* Pd<sub>2</sub>AuMg (P4<sub>2</sub>/mmc), uniaxial ε_[110] = +1.5%, ε<sub>⊥</sub> = 0: r²SCAN mean nearest-neighbor separation 2.726 Å, minimum first-shell coordination distance d<sub>min</sub> of Pd 2.689 Å, longest Pd–X distance (X = first-shell neighbor) 3.363 Å